Calculations on a neutral missing Si atom (next to 3 Nb, 5 Si and 2 W) in orthorhombic niobium tungsten silicide NbWSi$_{4}$ [Cmmm] (36 atoms per supercell) with DFT-PBEsol yield a N(E) within ~0.4 eV of E$_{F}$ of 0.357 states/eV per atom.

Calculations on trigonal TaMoCN (11$\bar{2}$0) [P3m1] (7.3-Å-thick slab) with DFT-PBEsol yield a N(E) within ~0.2 eV of E$_{F}$ of 0.397 states/eV per atom.

With DFT-PBEsol, we obtain for orthorhombic intermetallic TaPtAl$_{2}$ (010) [Pmc2$_{1}$] (5.7-Å-thick slab) a mean nearest-neighbour (NN) spacing of 2.602 Å, an extent of the slab's atomic coordinates along the surface normal of 4.011 Å and a shortest interatomic distance d$_{min}$ of 2.546 Å.

Calculations on CaAgAs [P-62m] with AM05 yield a formation energy from the elements of -0.79 eV atom⁻¹.

Calculations on a (10$\bar{1}$0)-oriented film of PdTe$_{2}$ (palladium ditelluride) (≈10-Å-thick layer) with DFT-PBEsol yield a lattice parameter a of 4.035 Å, a b-axis length of 5.088 Å, a mean nearest-neighbour (NN) spacing of 2.638 Å and a thickness t measured between outermost atomic centres of 9.075 Å.

Calculations on trigonal intermetallic Ti$_{2}$Nb$_{2}$MnFe$_{7}$ [P3m1] with PET-OMat-S (machine-learned potential) yield a formation energy from the elements of -0.22 eV atom⁻¹.

Calculations on Ge substituting for Al (site 1 of 2) in Al2TaNbO8 [Cm] (1 in 6) with DFT-PBEsol yield an energy of substitution of 5.36 eV.

Calculations on a neutral missing Hf atom in monoclinic ordered Hf$_{0.5}$Ti$_{0.5}$O$_{2}$ [P2$_{1}$/m] (24 atoms per supercell) with DFT-r2SCAN (remark: doubtful) yield a cell spin magnetic moment of 2 μB and a largest single-site spin moment (m$_{max}$) of 1.236 μB.

With PBE+D3(BJ), we obtain for a sheet of SO6I2 [C2/c] (1 layer) a cleaving energy of 0.23 J m⁻².

When AlN (P63mc) is measured, the ionisation energy is 9.5 eV (air-exposed epitaxial film, unchanged after sputter and anneal, synchrotron ARUPS). Calculations on the (10$\bar{1}$0) surface plane of AlN (aluminum nitride) (16.2-Å-thick slab) with DFT-PBEsol yield a VBM depth below vacuum of 5.72 eV.

With PET-OMat-S (machine-learned potential), we obtain for a neutral Ge-on-Si antisite defect (next to 4 Si) in orthorhombic GeSi$_{2}$ [Imm2] (30-atom supercell, Si-rich conditions) a defect formation energy of 0.00 eV.

With PBE+D3(BJ), we obtain for triclinic YTaBr$_{5}$Cl$_{3}$ [P1] a CBM effective mass of 1.94 m_0.